Compound	Theory	Result
Ni(cyclo[CCHCHCHCH])(NO) adsorbed on Ni-terminated δ-Ni2Si(100) (axes b < a < c)	rev-vdW-DF2	d_Ni–N of the adsorbed species 1.78 Å; d_N–O of the adsorbed species 1.20 Å
Ni(CH3CH(CH3)NCHCNCH(CH3)CH3) adsorbed on Si-terminated NiSi2(111)	rev-vdW-DF2	d_Ni–N of the adsorbed species 1.96 Å